Relaxed structures from a DFT study of Al on Ga's site at the Ga core of the 30° Shockley partial in GaAs (F-43m)

They can include metastable forms and reference structures, such as a clean host or a free molecule. Learned potentials proposed many of the starting structures, and made any amorphous part.

The defect in the dipole's cell (AlAs288Ga287), relaxed in r2SCAN:
576
Lattice="21.4436 -19.6645 0.9696 20.3312 19.6645 -0.8532 0 0 16.0337" pbc="T T T"
As 12.495 9.408 -0.36
Ga 28.723 10.223 -0.287
As 17.196 6.133 -0.184
As 24.152 6.122 -0.152
Ga 19.517 6.941 -0.151
Ga 26.458 6.935 -0.205
As 19.489 9.395 -0.164
As 26.426 9.387 -0.209
Ga 14.83 10.216 -0.233
Ga 21.806 10.207 -0.158
As 14.856 12.676 -0.206
Ga 24.115 13.477 -0.15
As 21.914 2.851 -0.072
Ga 17.262 3.682 -0.118
Ga 24.219 3.669 -0.098
As 21.806 12.662 -0.122
Ga 17.188 13.488 -0.132
As 24.138 15.932 -0.075
Ga 22.027 0.399 0.046
As 17.252 15.944 -0.046
Ga 19.583 16.778 -0.019
As 12.97 -0.456 0.142
Ga 15.215 0.414 0.053
Ga 26.861 -2.856 0.238
Ga 12.988 -2.917 0.288
As 29.295 -6.936 0.402
As 31.644 -3.586 0.395
Ga 10.73 -6.305 0.47
Ga 31.624 -6.067 0.495
As 10.758 -3.896 0.476
As 8.392 -7.007 0.596
Ga 6.1 -2.9 0.72
Ga 34 -2.807 0.861
As 6.141 -0.426 0.86
Ga 3.902 0.444 0.967
As 41.225 -0.423 1.099
Ga 38.935 0.412 1.159
As 4.22 2.886 1.204
As 34.159 -0.365 1.278
Ga 6.581 3.688 1.267
As 6.637 6.146 1.369
Ga 34.487 3.746 1.504
As 34.526 6.189 1.535
Ga 8.982 6.931 1.557
Ga 11.329 10.255 1.618
As 11.428 2.81 1.683
As 32.188 2.993 1.672
As 13.69 6.132 1.721
Ga 29.909 6.995 1.671
As 29.892 9.435 1.694
As 9.583 -0.621 1.764
Ga 13.744 3.676 1.798
Ga 27.681 3.679 1.847
As 27.622 6.134 1.79
Ga 16.018 6.946 1.806
As 16.002 9.403 1.785
As 22.962 9.389 1.842
Ga 18.327 10.214 1.838
Ga 25.271 10.201 1.804
As 25.263 12.653 1.835
As 18.434 2.857 1.91
As 25.383 2.855 1.91
Ga 20.746 3.671 1.92
As 20.68 6.123 1.862
Ga 22.993 6.936 1.853
As 18.341 12.67 1.875
Ga 20.66 13.487 1.893
As 23.219 -0.42 2.049
As 30.036 -0.422 1.956
Ga 25.519 0.401 2.01
As 20.71 15.943 1.977
Ga 23.026 16.775 1.958
As 16.278 -0.415 2.114
Ga 11.766 0.397 2.075
Ga 18.576 0.408 2.069
As 18.73 -16.789 2.208
Ga 21.041 -15.957 2.175
As 21.044 -3.685 2.19
Ga 16.41 -2.868 2.217
Ga 23.356 -2.871 2.192
As 21.106 -13.502 2.251
Ga 16.497 -12.67 2.311
Ga 23.426 -12.684 2.261
As 16.502 -10.219 2.335
As 23.449 -10.227 2.289
Ga 18.811 -9.405 2.291
Ga 25.774 -9.414 2.333
As 18.789 -6.953 2.274
As 25.767 -6.957 2.307
Ga 21.101 -6.138 2.257
As 14.117 -3.704 2.307
As 28.052 -3.68 2.286
Ga 30.376 -2.829 2.326
Ga 14.156 -6.158 2.352
Ga 28.093 -6.136 2.378
Ga 9.557 -3.01 2.408
Ga 32.164 0.651 2.378
As 30.45 -10.257 2.484
Ga 11.876 -9.441 2.466
As 11.862 -6.998 2.495
As 32.794 -6.933 2.536
Ga 7.234 -6.201 2.615
As 7.251 -3.756 2.67
Ga 7.495 0.415 2.746
Ga 35.136 -6.149 2.757
As 35.191 -3.692 2.843
Ga 37.547 -2.889 2.937
As 2.833 -0.424 2.976
Ga 0.549 0.421 3.036
As 37.789 -0.436 3.146
Ga 35.506 0.367 3.242
As 7.796 2.829 3.26
As 35.616 2.856 3.459
Ga 10.17 3.588 3.609
As 10.164 6.073 3.594
Ga 33.379 6.989 3.56
As 12.495 9.407 3.65
Ga 31.084 3.846 3.687
As 31.05 6.261 3.679
Ga 12.493 6.932 3.7
Ga 28.737 10.223 3.718
As 14.927 2.855 3.845
As 28.842 2.858 3.84
As 17.191 6.126 3.826
Ga 26.465 6.947 3.8
As 19.491 9.394 3.844
As 26.432 9.398 3.797
Ga 14.827 10.221 3.777
As 14.847 12.683 3.806
As 21.918 2.853 3.934
Ga 17.254 3.672 3.895
Ga 24.221 3.67 3.908
As 24.16 6.124 3.854
Ga 19.513 6.939 3.858
Ga 21.808 10.21 3.851
As 21.817 12.667 3.884
Ga 17.18 13.489 3.882
Ga 24.131 13.487 3.857
As 24.182 15.946 3.93
Ga 22.061 0.402 4.043
Ga 28.914 0.376 3.982
As 17.235 15.945 3.974
Ga 19.562 16.775 3.995
As 19.767 -0.418 4.064
As 26.627 -0.423 4.058
Ga 15.058 0.411 4.087
As 22.184 -16.782 4.173
Ga 17.577 -15.964 4.23
Ga 24.512 -15.952 4.185
As 17.578 -3.69 4.218
As 24.531 -3.692 4.22
Ga 19.879 -2.869 4.185
As 12.733 -0.435 4.198
As 17.639 -13.505 4.298
As 24.584 -13.497 4.269
Ga 19.949 -12.683 4.264
Ga 26.916 -12.684 4.332
As 19.965 -10.227 4.292
Ga 22.281 -9.411 4.29
As 15.328 -6.964 4.341
As 22.265 -6.956 4.271
Ga 17.631 -6.142 4.28
Ga 24.586 -6.145 4.295
Ga 12.941 -2.884 4.3
Ga 26.849 -2.867 4.254
As 13.05 -10.24 4.438
As 26.95 -10.223 4.351
Ga 15.349 -9.412 4.351
As 29.299 -6.933 4.409
As 31.661 -3.585 4.403
Ga 29.285 -9.406 4.46
Ga 10.671 -6.142 4.487
Ga 31.63 -6.067 4.502
As 10.638 -3.662 4.5
As 8.384 -6.993 4.604
Ga 6.17 -2.902 4.722
As 6.417 -0.438 4.817
Ga 34.042 -2.845 4.854
Ga 4.09 0.417 4.938
Ga 32.256 0.651 4.862
As 41.153 -0.424 5.128
Ga 38.865 0.415 5.202
As 4.249 2.874 5.202
As 34.379 -0.431 5.273
Ga 6.597 3.678 5.261
As 6.647 6.139 5.365
Ga 34.511 3.753 5.484
As 34.535 6.194 5.543
As 32.228 2.976 5.637
Ga 8.987 6.931 5.558
Ga 11.329 10.257 5.626
As 11.385 2.787 5.714
As 13.678 6.114 5.734
Ga 29.903 7.005 5.709
As 29.89 9.442 5.714
Ga 13.724 3.651 5.815
Ga 27.671 3.681 5.826
As 27.617 6.137 5.798
Ga 16.01 6.937 5.814
As 15.998 9.395 5.79
Ga 18.326 10.208 5.845
Ga 25.27 10.196 5.813
As 25.258 12.646 5.849
As 18.439 2.857 5.916
As 25.375 2.855 5.919
Ga 20.75 3.671 5.927
As 20.682 6.123 5.868
Ga 22.995 6.934 5.858
As 22.961 9.386 5.85
As 18.343 12.664 5.879
Ga 20.663 13.486 5.896
As 30.245 -0.351 5.951
Ga 18.595 0.408 6.041
Ga 25.483 0.401 6.048
As 20.718 15.943 5.974
Ga 23.033 16.781 5.951
As 16.303 -0.421 6.06
As 23.193 -0.423 6.076
As 18.715 -16.786 6.22
Ga 21.031 -15.955 6.187
As 21.04 -3.687 6.205
Ga 16.411 -2.873 6.21
Ga 23.351 -2.873 6.205
As 21.101 -13.499 6.261
Ga 16.504 -12.666 6.318
Ga 23.421 -12.676 6.271
As 16.504 -10.217 6.348
As 23.45 -10.22 6.298
Ga 18.812 -9.404 6.302
Ga 25.777 -9.406 6.343
As 18.787 -6.952 6.288
As 25.776 -6.948 6.315
Ga 14.161 -6.162 6.346
Ga 21.099 -6.139 6.27
As 14.119 -3.709 6.285
As 28.076 -3.659 6.29
Ga 30.402 -2.784 6.321
Ga 11.626 0.385 6.272
Ga 11.877 -9.444 6.441
As 11.865 -7.003 6.437
Ga 28.105 -6.121 6.385
As 30.451 -10.258 6.49
As 32.79 -6.932 6.547
Ga 7.228 -6.214 6.634
Ga 9.524 -3.008 6.625
As 7.226 -3.773 6.715
Ga 35.131 -6.147 6.777
As 35.176 -3.688 6.879
As 2.872 -0.416 6.914
Ga 7.351 0.436 6.947
Ga 37.527 -2.877 6.958
Ga 0.581 0.422 6.991
As 37.707 -0.418 7.202
As 9.516 -0.614 7.255
Ga 35.412 0.444 7.333
As 7.758 2.855 7.288
As 35.6 2.902 7.48
Ga 10.148 3.605 7.631
As 10.155 6.084 7.606
Ga 33.372 6.994 7.567
Ga 31.085 3.729 7.674
As 31.07 6.181 7.677
Ga 12.489 6.935 7.708
As 12.495 9.408 7.657
Ga 28.723 10.223 7.73
As 28.814 2.885 7.839
As 17.196 6.133 7.833
Ga 26.458 6.935 7.811
As 26.427 9.387 7.807
Ga 14.83 10.216 7.784
As 14.856 12.676 7.811
Ga 29 0.441 7.914
As 14.949 2.853 7.852
As 21.914 2.851 7.945
Ga 17.262 3.682 7.899
Ga 24.219 3.669 7.919
As 24.152 6.121 7.865
Ga 19.517 6.941 7.866
As 19.489 9.395 7.853
Ga 21.806 10.207 7.859
As 21.806 12.662 7.895
Ga 17.188 13.488 7.885
Ga 24.115 13.477 7.866
As 24.138 15.932 7.941
As 26.7 -0.41 8.034
As 17.252 15.944 7.971
Ga 19.583 16.778 7.997
As 19.724 -0.416 8.082
Ga 15.215 0.414 8.07
Ga 22.026 0.399 8.063
As 22.192 -16.783 8.172
Ga 17.579 -15.958 8.246
Ga 24.521 -15.954 8.182
As 17.561 -3.685 8.228
As 24.541 -3.684 8.226
Ga 19.866 -2.867 8.195
As 12.97 -0.456 8.159
As 17.638 -13.501 8.31
As 24.587 -13.499 8.268
Ga 19.949 -12.681 8.275
Ga 26.922 -12.694 8.334
As 19.969 -10.225 8.301
Ga 22.285 -9.408 8.3
As 22.272 -6.953 8.279
Ga 17.619 -6.139 8.29
Ga 24.592 -6.139 8.302
Ga 12.988 -2.917 8.305
Ga 26.861 -2.858 8.254
As 13.028 -10.22 8.446
As 26.952 -10.23 8.358
Ga 15.337 -9.411 8.36
As 15.312 -6.959 8.352
As 29.295 -6.936 8.419
As 31.643 -3.585 8.413
Ga 29.284 -9.41 8.467
Ga 10.73 -6.306 8.487
Ga 31.624 -6.067 8.512
As 10.758 -3.896 8.493
As 8.392 -7.007 8.613
Ga 6.1 -2.9 8.737
Ga 34 -2.807 8.878
As 6.14 -0.426 8.876
Ga 3.902 0.444 8.983
As 41.225 -0.423 9.116
Ga 38.935 0.412 9.176
As 4.22 2.886 9.221
As 34.164 -0.365 9.294
Ga 6.581 3.688 9.284
As 6.637 6.146 9.386
Ga 34.489 3.748 9.521
As 34.527 6.19 9.552
Ga 8.982 6.932 9.574
Ga 11.329 10.255 9.634
As 11.428 2.81 9.7
As 32.19 2.996 9.69
As 13.69 6.132 9.738
Ga 29.909 6.996 9.688
As 29.892 9.435 9.71
As 9.583 -0.621 9.781
Ga 13.744 3.676 9.814
As 27.622 6.134 9.806
Ga 16.018 6.946 9.822
As 16.002 9.403 9.802
Ga 25.271 10.201 9.82
As 18.434 2.857 9.927
As 25.383 2.855 9.927
Ga 20.746 3.671 9.937
Ga 27.68 3.678 9.866
As 20.68 6.123 9.878
Ga 22.993 6.936 9.869
As 22.962 9.389 9.859
Ga 18.327 10.214 9.855
As 18.341 12.67 9.891
As 25.263 12.653 9.852
Ga 20.66 13.487 9.91
As 30.043 -0.408 9.972
Ga 25.521 0.402 10.027
As 20.71 15.943 9.994
Ga 23.026 16.775 9.975
As 16.278 -0.415 10.131
As 23.22 -0.42 10.065
Ga 11.766 0.397 10.092
Ga 18.577 0.409 10.087
As 18.73 -16.788 10.225
Ga 21.041 -15.957 10.192
As 21.044 -3.685 10.207
Ga 16.41 -2.868 10.234
Ga 23.356 -2.871 10.209
As 21.106 -13.502 10.268
Ga 16.498 -12.669 10.328
Ga 23.426 -12.683 10.278
As 23.45 -10.227 10.306
Ga 18.811 -9.405 10.307
Ga 25.774 -9.413 10.35
As 18.789 -6.952 10.291
As 25.768 -6.957 10.323
Ga 21.101 -6.138 10.274
As 14.117 -3.704 10.324
As 28.052 -3.678 10.302
Ga 30.374 -2.821 10.339
As 16.502 -10.219 10.352
Ga 14.156 -6.158 10.369
Ga 28.093 -6.134 10.395
Ga 9.557 -3.01 10.425
Ga 32.171 0.656 10.388
As 30.449 -10.257 10.501
Ga 11.876 -9.441 10.483
As 11.862 -6.998 10.512
As 32.794 -6.934 10.553
Ga 7.234 -6.201 10.632
As 7.251 -3.756 10.686
Ga 35.136 -6.149 10.774
Ga 7.494 0.415 10.763
As 35.191 -3.692 10.86
Ga 37.547 -2.889 10.954
As 2.833 -0.424 10.992
Ga 0.549 0.421 11.053
As 37.791 -0.436 11.163
Ga 35.509 0.367 11.26
As 7.796 2.829 11.276
As 35.617 2.856 11.476
Ga 10.17 3.588 11.626
As 10.164 6.073 11.611
Ga 33.379 6.989 11.577
Ga 31.085 3.847 11.705
As 31.051 6.262 11.695
Ga 12.493 6.932 11.716
As 12.495 9.407 11.666
Ga 28.737 10.223 11.735
As 17.191 6.126 11.843
Ga 26.465 6.948 11.816
As 26.432 9.399 11.814
Ga 14.827 10.221 11.794
As 14.847 12.684 11.823
As 14.927 2.855 11.862
As 28.842 2.862 11.858
Ga 17.254 3.672 11.911
Ga 24.221 3.67 11.926
As 24.16 6.124 11.871
Ga 19.513 6.939 11.875
As 19.491 9.394 11.861
Ga 21.808 10.21 11.867
As 21.817 12.667 11.901
Ga 17.18 13.489 11.899
Ga 24.131 13.487 11.874
As 24.182 15.946 11.947
Ga 28.916 0.381 11.998
As 21.918 2.853 11.951
As 17.234 15.944 11.991
Ga 19.562 16.775 12.012
As 19.768 -0.417 12.081
As 26.63 -0.421 12.076
Ga 15.058 0.411 12.104
Ga 22.063 0.403 12.06
As 22.184 -16.782 12.19
Ga 17.578 -15.963 12.247
Ga 24.512 -15.951 12.201
As 17.578 -3.689 12.234
As 24.532 -3.691 12.237
Ga 19.88 -2.869 12.202
As 12.733 -0.435 12.215
As 17.639 -13.504 12.315
As 24.584 -13.497 12.286
Ga 19.949 -12.683 12.281
Ga 26.916 -12.684 12.349
As 19.965 -10.226 12.309
Ga 22.281 -9.41 12.307
As 22.266 -6.956 12.288
Ga 17.632 -6.141 12.296
Ga 24.586 -6.144 12.312
Ga 12.941 -2.884 12.317
Ga 26.85 -2.866 12.271
As 26.951 -10.222 12.368
Ga 15.349 -9.412 12.368
As 15.328 -6.963 12.357
As 29.299 -6.932 12.426
As 31.66 -3.584 12.417
As 13.05 -10.24 12.454
Ga 29.285 -9.406 12.477
Ga 10.671 -6.142 12.504
Ga 31.63 -6.066 12.518
As 10.638 -3.662 12.517
As 8.384 -6.993 12.62
Ga 6.17 -2.902 12.739
As 6.417 -0.438 12.834
Ga 34.04 -2.845 12.871
Ga 32.259 0.65 12.869
Ga 4.09 0.417 12.955
As 41.153 -0.424 13.146
Ga 38.865 0.415 13.219
As 4.249 2.874 13.219
As 34.381 -0.432 13.29
Ga 6.596 3.678 13.277
As 6.647 6.139 13.382
Ga 34.511 3.753 13.5
As 34.535 6.193 13.56
Ga 8.987 6.931 13.575
Ga 11.329 10.257 13.642
As 11.385 2.787 13.731
As 32.229 2.974 13.653
Ga 29.903 7.005 13.725
As 29.89 9.442 13.731
Ga 13.724 3.651 13.832
Ga 27.671 3.687 13.843
As 13.678 6.114 13.751
As 27.617 6.141 13.814
Ga 16.01 6.937 13.831
As 15.998 9.395 13.807
Ga 25.27 10.196 13.83
As 18.439 2.857 13.933
As 25.376 2.856 13.936
Ga 20.75 3.671 13.944
As 20.683 6.123 13.885
Ga 22.995 6.934 13.874
As 22.961 9.386 13.867
Ga 18.326 10.208 13.862
As 25.258 12.646 13.866
As 18.343 12.664 13.896
Ga 20.663 13.486 13.913
As 30.252 -0.343 13.97
As 20.718 15.943 13.991
Ga 23.034 16.781 13.968
As 16.303 -0.421 14.077
As 23.194 -0.422 14.093
Ga 18.595 0.408 14.058
Ga 25.484 0.402 14.067
As 18.716 -16.786 14.238
Ga 21.031 -15.955 14.204
As 21.041 -3.686 14.222
Ga 16.411 -2.873 14.227
Ga 23.352 -2.872 14.222
As 21.101 -13.499 14.278
Ga 16.504 -12.666 14.335
Ga 23.421 -12.676 14.288
As 23.45 -10.22 14.315
Ga 18.812 -9.404 14.319
As 18.788 -6.952 14.305
As 25.776 -6.947 14.332
Ga 21.1 -6.139 14.287
As 14.12 -3.709 14.302
As 28.077 -3.657 14.307
Ga 30.403 -2.779 14.335
Ga 11.626 0.385 14.289
As 16.504 -10.216 14.364
Ga 25.777 -9.406 14.36
Ga 14.161 -6.161 14.363
Ga 28.105 -6.119 14.402
As 30.451 -10.258 14.507
Ga 11.877 -9.444 14.458
As 11.865 -7.003 14.453
As 32.79 -6.932 14.563
Ga 9.524 -3.008 14.642
Ga 7.228 -6.214 14.65
As 7.226 -3.773 14.732
Ga 35.13 -6.146 14.794
As 35.175 -3.688 14.896
As 2.872 -0.416 14.931
Ga 37.526 -2.877 14.975
Ga 0.581 0.421 15.008
Ga 7.351 0.436 14.964
As 37.705 -0.418 15.219
As 9.516 -0.614 15.272
As 7.758 2.855 15.305
Ga 35.409 0.444 15.351
As 35.6 2.902 15.497
Ga 10.148 3.606 15.648
As 10.155 6.084 15.622
Ga 33.372 6.994 15.583
Ga 31.084 3.73 15.69
As 31.07 6.182 15.693
Ga 12.489 6.935 15.725
Al 29.008 0.439 15.935
As 14.949 2.853 15.869
As 28.812 2.882 15.853
As 19.724 -0.416 16.099
As 26.706 -0.406 16.054
As 22.192 -16.783 16.189
Ga 24.521 -15.954 16.199
As 17.561 -3.685 16.245
As 24.542 -3.684 16.243
Ga 19.866 -2.867 16.212
Ga 17.578 -15.959 16.264
As 17.638 -13.501 16.327
As 24.587 -13.499 16.285
Ga 19.949 -12.681 16.292
As 19.969 -10.225 16.318
Ga 22.285 -9.408 16.316
As 22.272 -6.953 16.296
Ga 17.619 -6.139 16.307
Ga 24.593 -6.139 16.319
Ga 26.921 -12.694 16.351
As 26.952 -10.23 16.374
Ga 15.337 -9.411 16.377
As 15.313 -6.959 16.369
As 13.028 -10.22 16.463
Ga 29.284 -9.409 16.484
